SnGeO4 in P21/c, #14, (001) surface, slab thickness = 7.4 Å / hybrid DFT (HSE06) / electron affinity: 6.26 eV
GaInSeTe in P3m1, #156, ultrathin sheet, layer count 3 / DFT (LDA) (remark: doubtful) / electron affinity: 4.59 eV
WMoS2Se2 in Pm, sheet, 3 layers / optB88-vdW / electron affinity: 4.23 eV
wurtzite CdTe in P63mc, #186, (11-20) surface, slab thickness = 11.6 Å / HSE06@PBE / electron affinity: 3.77 eV; vs observed: CdTe (cubic, F-43m): electron affinity = 4.28 eV
AgScP2S6 in P-31c, #163, ultrathin sheet, layer count 2 / PBE+D3(BJ) / electron affinity: 4.18 eV
Na2TeO3 in Pma2, #28, (100) surface, slab thickness = 21.2 Å / HSE06@PBE / electron affinity: 1.20 eV
V2MgO6 in C2/m, #12, (110) surface, slab thickness = 13.0 Å / DFT (PBE) / electron affinity: 5.23 eV
epsilon-GaTe in P-6m2, #187, ultrathin sheet, layer count 3 / rev-vdW-DF2 / electron affinity: 4.31 eV
In2Ga4SeS5, sheet / DFT (r2SCAN) (remark: doubtful) / electron affinity: 4.23 eV
SrH2, (111) film, about 10 Å thick / hybrid DFT (HSE06) / electron affinity: 2.17 eV
GaInTe2 in R-3m, #166, (11-20) surface, slab thickness = 8.6 Å / DFT (r2SCAN) / electron affinity: 4.88 eV
BiSbTe3, sheet / DFT (PBEsol) / electron affinity: 4.53 eV